Compound & Space group & System & Method & Remark & Result \\
\hline
KCo2In9 & P6/mmm & - & r2SCAN+rVV10 & - & density of states within about 0.4 eV of the Fermi level 0.281 states/eV per atom \\
Ru2RhCoAl4 & P4/mmm & - & LAK & - & density of states within about 0.4 eV of the Fermi level 0.358 states/eV per atom \\
GaB$_6$As & C2 & neutral As$_{Ga}$ (site 1 of 2), 32-atom cell & PBE & doubtful: the average over energy may be far from the value at the Fermi level itself, and can even change the other way & density of states within about 0.4 eV of the Fermi level 0.050 states/eV per atom \\
AuCu3-type Pd$_3$Mg & - & Ce$_{Mg}$, 25% Ce & revPBE & doubtful: the average over energy may be far from the value at the Fermi level itself, and can even change the other way & density of states within about 0.4 eV of the Fermi level 0.830 states/eV per atom \\
InHg & R$\bar{3}$m & under +2.4% of biaxial strain in the (0001) plane & r2SCAN & - & density of states within about 0.4 eV of the Fermi level 0.405 states/eV per atom \\
Ti$_2$Zr & P6/mmm & neutral V$_{Ti}$, 36-atom cell & PBEsol & - & density of states within about 0.4 eV of the Fermi level 1.189 states/eV per atom \\
Ga$_4$Sb$_3$As & P$\bar{4}$3m & - & PBE & - & density of states within about 0.4 eV of the Fermi level 0.045 states/eV per atom; shear modulus (Hill average) 30.83 GPa; Young's modulus (Hill average) 76.23 GPa; energy of mixing from GaSb and GaAs in the F-43m structure 21.25 meV/atom \\
NbW3S8 & Pm & - & rev-vdW-DF2 & - & density of states within about 0.4 eV of the Fermi level 0.391 states/eV per atom \\
orthorhombic PdSe$_2$ & - & neutral Li$_{i}$, 24-atom cell & rVV10 & - & density of states within about 0.4 eV of the Fermi level 0.582 states/eV per atom \\
AlCrMoC & P6$_3$mc & - & PBEsol & - & density of states within about 0.4 eV of the Fermi level 0.749 states/eV per atom \\
β-TiCl$_3$ & - & - & LDA & - & density of states within about 0.4 eV of the Fermi level 0.519 states/eV per atom \\
Nb$_2$Ti$_3$CN$_4$ & Cm & neutral V$_{N}$ (site 4 of 4), 30-atom cell & PBEsol & - & density of states within about 0.4 eV of the Fermi level 0.402 states/eV per atom \\
TiHfSi$_4$ & P2/c & Ta$_{Ti}$, 1 in 4 & PBE & - & density of states within about 0.4 eV of the Fermi level 0.290 states/eV per atom \\
Si$_3$C & R$\bar{3}$m & P$_{Si}$ (next to 3 C), 16.7% P & BLYP & - & density of states within about 0.4 eV of the Fermi level 0.184 states/eV per atom \\
Zr$_5$HfN$_6$ & P$\bar{6}$m2 & B$_{N}$ (site 3 of 3), 16.7% B & LDA & - & density of states within about 0.4 eV of the Fermi level 0.360 states/eV per atom \\
double perovskite OsLiBa$_2$O$_6$ & - & W$_{Os}$, 1 in 4 & revPBE & doubtful & density of states within about 0.4 eV of the Fermi level 0.244 states/eV per atom \\